First-principles data

Q: What does GGA-PBEsol give for a La₂WN₄(010) slab (#70) (5.3 Å thin film)?
A: The surface formation energy is 1.17 J m-2.

Q: What does SevenNet-0 (machine-learned potential) give for a Mg₅ZnO₆(110) slab (#115) (7.9 Å thin film)?
A: The surface formation energy is 0.94 J m-2.

Task: estimate the LDA result for a Sc₂ZrO(101̄0) slab (#194) (13.6 Å thin film) (remark: doubtful: it includes the strain energy of another functional's geometry).
Answer: surface formation energy 1.85 J m-2

Task: estimate the GGA-PBEsol result for a Ti₄Fe₂As₃(010) slab (#38) (5.5 Å thin film).
Answer: surface formation energy 2.27 J m-2

Task: estimate the vdW-DF2 result for a Ca₃LaGe₂(110) slab (#26) (12.7 Å thin film) (remark: doubtful: it includes the strain energy of another functional's geometry).
Answer: surface formation energy 0.83 J m-2

Q: What does r²SCAN+rVV10 give for a K₂AuCoO₄(010) slab (#38) (8.8 Å thin film) (remark: doubtful: it includes the strain energy of another functional's geometry)?
A: The surface formation energy is 0.32 J m-2.

Task: estimate the PET-OMAD-S (machine-learned potential) result for a Pt₃Cu(110) slab (#123) (9.7 Å thin film).
Answer: surface formation energy 2.09 J m-2

Q: What does PET-OMAD-S (machine-learned potential) give for a wurtzite CuH(112̄0) slab (5.7 Å thin film)?
A: The surface formation energy is 0.48 J m-2.

Q: What does GGA-PBEsol give for a U₂SbN₂(100) slab (#139) (3.8 Å thin film)?
A: The surface formation energy is 1.42 J m-2.

Task: estimate the TM result for a Ba₂Hf₃O₈(110) slab (#12) (11.4 Å thin film) (remark: doubtful: it includes the strain energy of another functional's geometry).
Answer: surface formation energy 0.98 J m-2

Task: estimate the MACE-MPA-0 (machine-learned potential) result for a delta-LiAlO₂(110) slab (6.9 Å thin film).
Answer: surface formation energy 1.78 J m-2

Q: What does BLYP give for the (010) surface of FrLi2As (Pmmn) (17.6 Å film)?
A: The surface formation energy is 0.19 J m-2.

Q: What does MACE-MPA-0 (machine-learned potential) give for a BaCu₂P₂(100) slab (#129) (4.2 Å thin film)?
A: The surface formation energy is 0.57 J m-2.

Task: estimate the PET-OMat-S (machine-learned potential) result for a La₄Bi₂AsN₂(010) slab (#12) (8.3 Å thin film).
Answer: surface formation energy 0.64 J m-2

Q: What does MACE-MPA-0 (machine-learned potential) give for a Co₃Pt₃Ni(112̄0) slab (#160) (4.0 Å thin film)?
A: The surface formation energy is 2.12 J m-2.

Q: What does r²SCAN give for a MnBiO₄(010) slab (#65) (6.7 Å thin film)?
A: The surface formation energy is 0.81 J m-2.

Task: estimate the EAM (force field) result for a FePtNi(001) slab (#5) (10.6 Å thin film).
Answer: surface formation energy 2.31 J m-2

Q: What does EAM (force field) give for the (11-20) surface of Ni2CuAl5 (R3m) (4.2 Å film)?
A: The surface formation energy is 1.36 J m-2.

Task: estimate the GGA-PBEsol result for the (10-10) surface of Sc3CoIn3Ge2 (P-62m) (12.1 Å film).
Answer: surface formation energy 1.11 J m-2

Q: What does EAM (force field) give for a Pd₂Ag₂Al(110) slab (#139) (4.1 Å thin film)?
A: The surface formation energy is 1.28 J m-2.

Task: estimate the GGA-PBEsol result for a Mg₃La(0001) slab (#194) (5.2 Å thin film).
Answer: surface formation energy 0.83 J m-2

Task: estimate the HSE result for a TiMo₃Ga₂C₂(112̄0) slab (#156) (6.1 Å thin film) (remark: doubtful: it includes the strain energy of another functional's geometry).
Answer: surface formation energy 2.57 J m-2

Task: estimate the HSE12 result for a La₅Zn₄Al(110) slab (#123) (10.4 Å thin film) (remark: doubtful: it includes the strain energy of another functional's geometry).
Answer: surface formation energy 0.82 J m-2

Task: estimate the PET-OMat-S (machine-learned potential) result for a TaAuAl(001) slab (#129) (8.7 Å thin film).
Answer: surface formation energy 0.82 J m-2